Calculated properties

full-Heusler Ni2MnSb by GGA-PBEsol => calculated band gap 0.0 eV
rutile SnO2 [P4_2/mnm], +1.6% equibiaxial strain in (001) by GGA-PBE => mean electron mass 0.17 electron masses [observed: unstrained SnO2 (P42/mnm): electron mass 0.3 m_e (density-of-states)]
Sn2MoS3Se3 [Cm] by rev-vdW-DF2 => volume 24 Å³ per atom
PbAs2S4 [Pnma], at 8 GPa by GGA-PBE => calculated band gap 0.4 eV
SnGe5 [I-4m2] by LDA => energy of formation 0.0 eV per atom
Fe3Co4Ni5 [Pmmm] by LDA (remark: doubtful: it includes the strain energy of another functional's geometry) => energy of formation 0.0 eV per atom
Re3MoO12 [P4/mmm] by PET-OMAD-S (machine-learned potential) => lowest optical phonon at the zone centre (negative if imaginary) 37.62 cm⁻¹
Sn3Cu6Ag6Sb [Pmm2] by LDA => density of states within about 0.4 eV of the Fermi level 0.255 states/eV per atom
W2TiCN2 [P-6m2] by r²SCAN => density of states within about 0.2 eV of the Fermi level 0.233 states/eV per atom
HfTi3O8 [Immm] by GFN1-xTB (tight binding) => volume 10 Å³ per atom
CuMgP [Pnma], +2% equibiaxial strain in (100) by HSE => calculated smallest direct gap 1.387 eV
HfTe2, isolated sheet by GGA-PBEsol => work function 4.8 eV